When magnesium metatitanate [P4mm] is calculated with LDA (remark: doubtful), the electron effective mass is 0.86 m_e.

We ran PET-OMAD-S (machine-learned potential) on Pb2GeSe3 [P-3m1] and found that its bulk modulus is 52 GPa.